DFT results

According to revTPSS, cubic Sn3CdS4 (Pm-3m) has a D(E) averaged from about 0.2 eV below to about 0.2 eV above EF of 0.148 states/eV per atom. At the LDA level, tetragonal Ta4FeZn (P4/mmm) shows a D(E) averaged from about 0.2 eV below to about 0.2 eV above EF of 0.955 states/eV per atom. According to WC, hexagonal Cu6Pd2BiSb (P-6m2) (remark: doubtful) has a D(E) averaged from about 0.2 eV below to about 0.2 eV above EF of 0.359 states/eV per atom. According to PBEsol, Mo (-2.4% uniaxial strain along [001]) has a D(E) averaged from about 0.2 eV below to about 0.2 eV above EF of 0.625 states/eV per atom, a mean carrier speed at the Fermi energy of 8.067 10⁵ m/s, an E_strain of 13.27 meV/atom and a tension-positive uniaxial stress of -10.83 GPa.